First-principles data

Calculations on Se on Te's site in Cs2Te2 (Pbam) with r²SCAN+rVV10 with HSE06 band edges yield a unpaired electrons (charge 0) of 0.00, a unpaired electrons (charge -1) of 1 and a unpaired electrons (charge -2) of 0.00.